compound & case & functional & remark & reaction enthalpy at 298 K [eV] \\
\hline
reaction Ni(iPr-dad)2(g) + 25 O3(g) → Ni(s) + 12 CO2(g) + 4 HCN(g) + 13 H2(g) + 25 O2(g) + H2O(g) & iPr-dad: 1,4-diisopropyl-1,4-diazabutadiene & ωB97M(2) with measured sublimation enthalpies & the same calculation in ωB97M-V missed its lab check & -91.06 \\